At the DFT (PBEsol) level, EuSbSiO$_6$ (space group P312) shows an energy to lift an f electron into the empty bands, in the Hubbard-I limit of 8.6 eV.